Computed values

Sc7Al3 intermetallic (#71), (121) surface / r2SCAN meta-GGA / E_surf 1.4 J/m^2
K2SrTi10O22 (potassium strontium titanium oxide) (#8), (001) surface / r2SCAN meta-GGA / E_surf 1.0 J/m^2
wurtzite-stannite Cu2MgSiS4 (120) / r²SCAN+rVV10 / E_surf 0.5 J/m^2
Mg2GaSbO6 (R3), (0001) surface / r2SCAN meta-GGA / E_surf 1.1 J/m^2
SrZnV(PO4)2 (01-1) (#2) / r²SCAN+U / E_surf 0.6 J/m^2
BaZr4S8 (barium zirconium sulfide) (#166), (01-18) surface / r2SCAN meta-GGA / E_surf 0.4 J/m^2
LiCa3Ni (P21/m), (102) surface, no spin / r2SCAN meta-GGA / E_surf 0.5 J/m^2
Ba3Nb2S7 (barium niobium sulfide) (#139), (101) surface / r2SCAN meta-GGA / E_surf 0.5 J/m^2
HfZr2C2 (hafnium zirconium carbide) (#12), (131) surface / r2SCAN meta-GGA / E_surf 1.9 J/m^2
Ca3PbTi4O12 (calcium lead titanium oxide) (#6), (100) surface / r²SCAN+rVV10 / E_surf 1.3 J/m^2
arsenic(V) sulfide (001) (#43) / r2SCAN meta-GGA (remark: may be polar) / E_surf 0.2 J/m^2
Ti2PtGa intermetallic (#139), (312) surface / r2SCAN meta-GGA / E_surf 1.9 J/m^2
SrMgSn intermetallic (#62), (112) surface / r2SCAN meta-GGA / E_surf 0.7 J/m^2
Gd2Fe17C3 (gadolinium iron carbide) (#166), (21-31) surface / r2SCAN meta-GGA / E_surf 2.3 J/m^2
YZnAsO (001) (#129) / r²SCAN+rVV10 / E_surf 1.1 J/m^2
SrBi4Ti4O15 (Cmcm), (100) surface / r2SCAN meta-GGA (remark: perhaps lowered by a distortion) / E_surf 1.0 J/m^2
ScNi4In intermetallic (#216), (211) surface, no spin / r²SCAN+rVV10 / E_surf 2.2 J/m^2
MgZr3Zn4 intermetallic (#139), (116) surface / r2SCAN meta-GGA / E_surf 1.7 J/m^2
Cu2CdGeSeS3 (001) (#8) / r2SCAN meta-GGA / E_surf 0.4 J/m^2
Zr10NiSnSb4 (I422), (112) surface, no spin / r2SCAN meta-GGA / E_surf 1.6 J/m^2
CaMg3Bi3 (R3c), (02-21) surface / r2SCAN meta-GGA / E_surf 0.4 J/m^2
Ti4TaOs (P3m1), (01-12) surface / r2SCAN meta-GGA / E_surf 2.2 J/m^2
Sr5Ir6O18 (strontium iridium oxide) (#204), (110) surface / r2SCAN meta-GGA (remark: perhaps lowered by a distortion) / E_surf 0.9 J/m^2
YPd2Al3 intermetallic (#191), (10-10) surface / r2SCAN meta-GGA / E_surf 1.5 J/m^2